Calculations on a dilute solid solution of vanadium in B3 Co10 Fe1 [Fm-3m] with DFT (r2SCAN) yield a heat of solution of V of -1.25 eV, a heat of solution of V at saturation of 0.05 eV and a change of volume by one atom of V of -1.5 Å³.
Calculations on a dilute V solute in Cu3Sn [P63/mmc] with DFT (r2SCAN) yield a heat of solution of V of 0.50 eV, a heat of solution of V at saturation of 0.76 eV, a change of volume by one atom of V of 4.5 Å³ and a binding energy of V with a vacancy of -0.01 eV.
Calculations on a dilute solid solution of vanadium in Ga1 N2 Ti4 [Cmcm] with DFT (r2SCAN) yield a heat of solution of V of 0.11 eV, a heat of solution of V at saturation of 0.23 eV and a change of volume by one atom of V of -2.5 Å³.
With DFT (r2SCAN), we obtain for a dilute solid solution of vanadium in Hf2 N2 Sc1 [Immm] a heat of solution of V of 0.78 eV, a heat of solution of V at saturation of 0.88 eV and a change of volume by one atom of V of -4.9 Å³.
With DFT (r2SCAN), we obtain for a dilute solid solution of vanadium in N6 Sc1 Ti4 [Cmcm] a heat of solution of V of -2.51 eV, a heat of solution of V at saturation of 0.20 eV and a change of volume by one atom of V of -1.7 Å³.
With DFT (r2SCAN), we obtain for a dilute solid solution of vanadium in Co4 Fe1 [I4/m] a heat of solution of V of 0.16 eV, a heat of solution of V at saturation of 0.47 eV and a change of volume by one atom of V of 1.7 Å³.
With DFT (r2SCAN), we obtain for a dilute solid solution of vanadium in B19 MoIr [Pmma] a heat of solution of V of -0.52 eV, a heat of solution of V at saturation of 0.28 eV and a change of volume by one atom of V of -1.6 Å³.
With DFT (r2SCAN), we obtain for a dilute V solute in Ti4AgC3 [P63/mmc] a heat of solution of V of 0.26 eV, a heat of solution of V at saturation of 0.26 eV and a change of volume by one atom of V of -2.9 Å³.